According to EAM (force field), TiCu3 (Pm-3m) (on the lattice of TiPd3) has a lowest zone-centre optic mode frequency (negative when imaginary) of 109.4 1/cm. At the rev-vdW-DF2 level, ZnP2Te (R3m) shows a mean atomic volume of 22.1 Å³/atom. According to DFT-PBEsol, Rb2PdOSe (Imm2) (+5.4% shear deformation between [010] and [001]) (remark: without LO-TO splitting) has a highest optical phonon frequency at Γ of 416 1/cm. At the DFT-PBEsol level, SnPbGe3Si3 (Pm) (-1.6% biaxial strain in the (001) plane) shows an energy relative to the unstrained structure of 5.619 meV per atom and an avg. in-plane stress (+ = tension) of -2.325 GPa. At the PET-OMat-S (machine-learned potential) level, Si3GeS4Se4 (P1) shows a compression modulus of 20 GPa. At the SevenNet-l3i5 (machine-learned potential) level, Nb8Al (Fmmm) shows a ΔHf of -0.03 eV/atom. At the DFT-PBEsol level, CsRbHCl (R3m) ((0001)-plane biaxial strain: -0.8%) shows a mean atomic volume of 33.1 Å³/atom. At the DFT-PBEsol level, AlLaAgIn (F-43m) shows a ΔHf of -0.27 eV/atom.